Simulation summary

[GGA-PBE] LiAgBe2P2 (P4mm): energy of mixing from LiBeP and AgBeP in the P4/nmm structure = -9.740 meV/atom